Computed values

According to r2SCAN+rVV10, chalcopyrite CdSnSb2 (+1.2% isotropic strain within the (100) plane) has an atomic volume of 35 A^3/atom. At the DFT-PBEsol level, CdGa2Se4 [P-42m] (remark: doubtful) shows an average high-frequency dielectric constant of 7.846 and a zero-frequency electronic refractive index (directional average) of 2.801. As measured, CdGa2Se4 (I-4) has an electronic permittivity of 6.2 (along c).